Crystal & Space group & System & Method & Remark & Result \\
\hline
barium copper germanide (BaCuGe$_3$) & I4mm, #107 & - & HSE06 & - & DOS near E$_F$ (about ±0.4 eV) 0.221 states/eV per atom \\
BaAu intermetallic & Pnma, #62 & substitutional Cu impurity at the Au site, site fraction 1/16 & PBEsol & - & DOS near E$_F$ (about ±0.4 eV) 0.643 states/eV per atom \\
Ru$_7$Rh$_5$ intermetallic & P3m1, #156 & substitutional Fe impurity at the Rh site (site 4 of 5), 6.67% Fe-doped & HSE06 & doubtful: the cells may be in different spin or electronic states, so their differences needn't come from the stated change & DOS near E$_F$ (about ±0.4 eV) 0.736 states/eV per atom; spin polarisation of the electronic states near the Fermi level 0.61 %; net spin magnetization integrated over the cell 0.229 μB \\
HfCoSi & Pnma & Ag substituting for Hf, 1 in 8 & vdW-DF-C09 & - & DOS near E$_F$ (about ±0.4 eV) 0.693 states/eV per atom \\